DFT results

formula	symmetry	system	theory	remark	¹²¹Sb Fermi contact hyperfine constant [MHz]	axial hyperfine parameter b of ¹²¹Sb (A∥ = A_iso + 2b) [MHz]
diamond-cubic germanium	Fd-3m	antimony-vacancy complex (Sb(Ge)–V(Ge)), at the measured lattice, charge -2, spin 1/2, about Cs symmetry, nucleus: Sb with 3 Ge at 2.64 to 2.65 Å, part of the defect, 3.37 Å from the atom with the most spin	DD-PBE0 on HSE06 geometries	probably depends on the cell's size; the isotropic part lacks core polarization	-23.3	-0.31